Computed values

formula & case & method & remark & quadrupole coupling C_Q of ¹⁷O [MHz] \\
\hline
amorphous InGaZnO$_{4}$ (a-InGaZnO$_{4}$) & O atom (bonded to 1 In, 1 Ga and 2 Zn; 3.35 Å from the defect) at an O vacancy (charge +2; the missing O was bonded to 1 Ga and 2 Zn; nearest metals Zn at 2.2 Å, Ga at 2.5 Å, Zn at 2.8 Å, Ga at 3.1 Å and Ga at 3.5 Å) & HSE06 on r²SCAN geometries & such values missed their lab check; a learned potential made the glass & 4.85 \\